DFT-r2SCAN predicts that Ba6RhPtAg [P-31c, no. 163] has a per-atom electron population of the occupied Ag(4d) states of 9.9 and a centre of gravity of the occupied Ag 4d states with respect to the Fermi energy of -4.90 eV. r²SCAN+rVV10 gives C14H28N12O10 [P-1, no. 2] a per-atom electron population of the occupied C(2p) states of 2.2, a normalized first moment of the occupied C 2p projected density of states about the VBM of -5.43 eV, a per-atom electron population of the occupied H(1s) states of 0.5, a normalized first moment of the occupied H 1s projected density of states about the VBM of -6.43 eV, a per-atom electron population of the occupied O(2p) states of 4.8 and a normalized first moment of the occupied O 2p projected density of states about the VBM of -3.21 eV. DFT-r2SCAN predicts that LaCu4Al [Cmmm, no. 65] has a per-atom electron population of the occupied La(5d) states of 2.6, a centre of gravity of the occupied La 5d states with respect to the Fermi energy of -2.39 eV, a per-atom electron population of the occupied La(4f) states of 0.2, a centre of gravity of the occupied La 4f states with respect to the Fermi energy of -2.25 eV, a per-atom electron population of the occupied Cu(3d) states of 9.7 and a centre of gravity of the occupied Cu 3d states with respect to the Fermi energy of -3.15 eV. DFT-r2SCAN gives RhPt2Ga8 [C2/m, no. 12] a per-atom electron population of the occupied Rh(4d) states of 8.4, a centre of gravity of the occupied Rh 4d states with respect to the Fermi energy of -2.85 eV, a per-atom electron population of the occupied Pt(5d) states of 8.9, a centre of gravity of the occupied Pt 5d states with respect to the Fermi energy of -4.09 eV, a per-atom electron population of the occupied Ga(4s) states of 1.1 and a centre of gravity of the occupied Ga 4s states with respect to the Fermi energy of -6.39 eV. r²SCAN+rVV10 gives Ag2HgSeI2 [Cmc2_1, no. 36] a per-atom electron population of the occupied I(5p) states of 5.5 and a normalized first moment of the occupied I 5p projected density of states about the VBM of -2.17 eV. r²SCAN+rVV10 gives MgIn6Br8 [R-3] a per-atom electron population of the occupied In(5s) states of 1.9, a normalized first moment of the occupied In 5s projected density of states about the VBM of -2.38 eV, a per-atom electron population of the occupied In(5p) states of 0.9, a per-atom electron population of the occupied Br(4p) states of 5.4 and a normalized first moment of the occupied Br 4p projected density of states about the VBM of -2.43 eV. DFT-r2SCAN predicts that La6ZnAl5 [Cmmm, no. 65] has a per-atom electron population of the occupied Al(3p) states of 1.9 and a centre of gravity of the occupied Al 3p states with respect to the Fermi energy of -1.34 eV. r²SCAN+U+rVV10 gives (NH4)3Fe(PO3F)2F2 [P21/m] a per-atom electron population of the occupied N(2p) states of 4.2, a normalized first moment of the occupied N 2p projected density of states about the VBM of -6.95 eV, a per-atom electron population of the occupied H(1s) states of 0.4, a normalized first moment of the occupied H 1s projected density of states about the VBM of -7.06 eV, a per-atom electron population of the occupied Fe(3d) states of 5.5 and a normalized first moment of the occupied Fe 3d projected density of states about the VBM of -5.63 eV. DFT-r2SCAN predicts that La3TiIn12 [P4/mmm, no. 123] has a per-atom electron population of the occupied In(5s) states of 1.1, a centre of gravity of the occupied In 5s states with respect to the Fermi energy of -5.22 eV, a per-atom electron population of the occupied In(5p) states of 1.9 and a centre of gravity of the occupied In 5p states with respect to the Fermi energy of -2.80 eV. DFT-r2SCAN predicts that WIr3Ga2 [P4/mmm] has a per-atom electron population of the occupied Ga(4p) states of 2.2 and a centre of gravity of the occupied Ga 4p states with respect to the Fermi energy of -5.33 eV. DFT-r2SCAN gives MgPtIn [P-62m, no. 189] a per-atom electron population of the occupied Pt(5d) states of 9.2, a centre of gravity of the occupied Pt 5d states with respect to the Fermi energy of -3.29 eV, a per-atom electron population of the occupied In(5s) states of 1.3, a centre of gravity of the occupied In 5s states with respect to the Fermi energy of -5.95 eV, a per-atom electron population of the occupied In(5p) states of 2.5 and a centre of gravity of the occupied In 5p states with respect to the Fermi energy of -3.43 eV. DFT-r2SCAN gives Y2Co3Ge5 [Ibam, no. 72] a per-atom electron population of the occupied Ge(4p) states of 2.9 and a centre of gravity of the occupied Ge 4p states with respect to the Fermi energy of -3.64 eV. r²SCAN+U predicts that TiAsO4 [Cm, no. 8] has a per-atom electron population of the occupied O(2p) states of 4.9 and a normalized first moment of the occupied O 2p projected density of states about the VBM of -2.61 eV. r²SCAN+rVV10 predicts that CdGa2TeSe3 [P1] has a per-atom electron population of the occupied Cd(4d) states of 10, a normalized first moment of the occupied Cd 4d projected density of states about the VBM of -8.11 eV, a per-atom electron population of the occupied Ga(4s) states of 1.1, a normalized first moment of the occupied Ga 4s projected density of states about the VBM of -6.99 eV, a per-atom electron population of the occupied Ga(4p) states of 1.8 and a per-atom electron population of the occupied Te(5s) states of 1.7. DFT-r2SCAN predicts that NaAg2InF8 [I422, no. 97] has a per-atom electron population of the occupied Ag(4d) states of 9.3, a normalized first moment of the occupied Ag 4d projected density of states about the VBM of -2.20 eV, a per-atom electron population of the occupied In(5s) states of 0.4, a normalized first moment of the occupied In 5s projected density of states about the VBM of -5.73 eV, a per-atom electron population of the occupied In(5p) states of 0.5 and a normalized first moment of the occupied In 5p projected density of states about the VBM of -4.12 eV. DFT-r2SCAN predicts that CrIr4CuGa2 [P4/mmm, no. 123] has a per-atom electron population of the occupied Ga(4s) states of 1.2, a centre of gravity of the occupied Ga 4s states with respect to the Fermi energy of -7.90 eV, a per-atom electron population of the occupied Ga(4p) states of 2.4 and a centre of gravity of the occupied Ga 4p states with respect to the Fermi energy of -4.71 eV. DFT-r2SCAN predicts that Sr2BN2Br [R-3m, no. 166] has a per-atom electron population of the occupied B(2p) states of 1.5, a normalized first moment of the occupied B 2p projected density of states about the VBM of -2.49 eV, a per-atom electron population of the occupied N(2p) states of 4.5, a normalized first moment of the occupied N 2p projected density of states about the VBM of -1.75 eV, a per-atom electron population of the occupied Br(4p) states of 5.7 and a normalized first moment of the occupied Br 4p projected density of states about the VBM of -3.32 eV. DFT-r2SCAN predicts that La3CuGe2 [Pnma, no. 62] has a per-atom electron population of the occupied La(5d) states of 2.1, a centre of gravity of the occupied La 5d states with respect to the Fermi energy of -1.78 eV, a per-atom electron population of the occupied La(4f) states of 0.1, a centre of gravity of the occupied La 4f states with respect to the Fermi energy of -1.37 eV, a per-atom electron population of the occupied Cu(3d) states of 9.7 and a centre of gravity of the occupied Cu 3d states with respect to the Fermi energy of -3.35 eV. DFT-r2SCAN gives Mg3Ir5Si2 [P4/mbm, no. 127] a per-atom electron population of the occupied Ir(5d) states of 8.4, a centre of gravity of the occupied Ir 5d states with respect to the Fermi energy of -2.93 eV, a per-atom electron population of the occupied Si(3p) states of 2.9 and a centre of gravity of the occupied Si 3p states with respect to the Fermi energy of -5.30 eV. DFT-r2SCAN predicts that Ag3VS4 [C2/c, no. 15] has a per-atom electron population of the occupied Ag(4d) states of 9.8, a normalized first moment of the occupied Ag 4d projected density of states about the VBM of -3.58 eV, a per-atom electron population of the occupied V(3d) states of 3.7, a normalized first moment of the occupied V 3d projected density of states about the VBM of -2.82 eV, a per-atom electron population of the occupied S(3p) states of 4.7 and a normalized first moment of the occupied S 3p projected density of states about the VBM of -3.00 eV. DFT-r2SCAN predicts that SrReN3 [C2/c, no. 15] has a per-atom electron population of the occupied Re(5d) states of 4.3, a normalized first moment of the occupied Re 5d projected density of states about the VBM of -4.05 eV, a per-atom electron population of the occupied N(2p) states of 4.1 and a normalized first moment of the occupied N 2p projected density of states about the VBM of -2.21 eV. r²SCAN+rVV10 predicts that Y3GaSe6 [Cmc2_1, no. 36] has a per-atom electron population of the occupied Y(4d) states of 1.7, a per-atom electron population of the occupied Ga(4s) states of 1.0, a normalized first moment of the occupied Ga 4s projected density of states about the VBM of -7.25 eV, a per-atom electron population of the occupied Ga(4p) states of 1.7, a per-atom electron population of the occupied Se(4p) states of 4.7 and a normalized first moment of the occupied Se 4p projected density of states about the VBM of -2.11 eV. r²SCAN+rVV10 gives C15H15F2N3O4S [P-1, no. 2] a per-atom electron population of the occupied N(2p) states of 3.1, a normalized first moment of the occupied N 2p projected density of states about the VBM of -6.47 eV, a per-atom electron population of the occupied S(3p) states of 2.7, a normalized first moment of the occupied S 3p projected density of states about the VBM of -4.66 eV, a per-atom electron population of the occupied F(2p) states of 5.3 and a normalized first moment of the occupied F 2p projected density of states about the VBM of -6.09 eV. DFT-r2SCAN gives Ta3Ru4Zn [Pmmm, no. 47] a per-atom electron population of the occupied Ta(5d) states of 3.8, a centre of gravity of the occupied Ta 5d states with respect to the Fermi energy of -3.89 eV, a per-atom electron population of the occupied Ru(4d) states of 7.4, a centre of gravity of the occupied Ru 4d states with respect to the Fermi energy of -3.51 eV, a per-atom electron population of the occupied Zn(3d) states of 10 and a centre of gravity of the occupied Zn 3d states with respect to the Fermi energy of -7.50 eV. DFT-r2SCAN predicts that Zr2Fe2Ir2GaAl [P-4m2, no. 115] has a per-atom electron population of the occupied Zr(4d) states of 3.2, a centre of gravity of the occupied Zr 4d states with respect to the Fermi energy of -2.86 eV, a per-atom electron population of the occupied Fe(3d) states of 6.8, a centre of gravity of the occupied Fe 3d states with respect to the Fermi energy of -2.24 eV, a per-atom electron population of the occupied Ir(5d) states of 8.0 and a centre of gravity of the occupied Ir 5d states with respect to the Fermi energy of -3.17 eV. DFT-r2SCAN gives La2Zn2Al3 [C2/m, no. 12] a per-atom electron population of the occupied La(5d) states of 2.5, a centre of gravity of the occupied La 5d states with respect to the Fermi energy of -1.89 eV, a per-atom electron population of the occupied La(4f) states of 0.1, a centre of gravity of the occupied La 4f states with respect to the Fermi energy of -1.30 eV, a per-atom electron population of the occupied Zn(3d) states of 9.9 and a centre of gravity of the occupied Zn 3d states with respect to the Fermi energy of -7.34 eV. r²SCAN+rVV10 gives Cs5Sb2Br2 [Cmce, no. 64] a per-atom electron population of the occupied Br(4p) states of 5.8 and a normalized first moment of the occupied Br 4p projected density of states about the VBM of -3.94 eV. DFT-r2SCAN gives MnAu2 [I4/mmm, no. 139] a per-atom electron population of the occupied Mn(3d) states of 5.5, a centre of gravity of the occupied Mn 3d states with respect to the Fermi energy of -3.18 eV, a per-atom electron population of the occupied Au(5d) states of 9.7 and a centre of gravity of the occupied Au 5d states with respect to the Fermi energy of -4.71 eV. DFT-r2SCAN predicts that La6Co13Bi [I4/mcm] has a per-atom electron population of the occupied Bi(6s) states of 1.6, a centre of gravity of the occupied Bi 6s states with respect to the Fermi energy of -11.02 eV, a per-atom electron population of the occupied Bi(6p) states of 3.7 and a centre of gravity of the occupied Bi 6p states with respect to the Fermi energy of -2.63 eV. DFT-r2SCAN gives Ru2Ir [Cm, no. 8] a per-atom electron population of the occupied Ru(4d) states of 7.1, a centre of gravity of the occupied Ru 4d states with respect to the Fermi energy of -3.41 eV, a per-atom electron population of the occupied Ir(5d) states of 7.8 and a centre of gravity of the occupied Ir 5d states with respect to the Fermi energy of -4.15 eV. DFT-r2SCAN gives CaMg4Sn2 [P4_2/mnm, no. 136] a per-atom electron population of the occupied Sn(5s) states of 1.7, a centre of gravity of the occupied Sn 5s states with respect to the Fermi energy of -7.65 eV, a per-atom electron population of the occupied Sn(5p) states of 4.4 and a centre of gravity of the occupied Sn 5p states with respect to the Fermi energy of -2.41 eV. r²SCAN+rVV10 gives K3PrTm2Se6 [C2/m, no. 12] a per-atom electron population of the occupied K(3p) states of 6.0, a normalized first moment of the occupied K 3p projected density of states about the VBM of -13.15 eV, a per-atom electron population of the occupied Pr(5d) states of 1.8, a per-atom electron population of the occupied Tm(5d) states of 1.8, a per-atom electron population of the occupied Se(4p) states of 4.9 and a normalized first moment of the occupied Se 4p projected density of states about the VBM of -1.55 eV.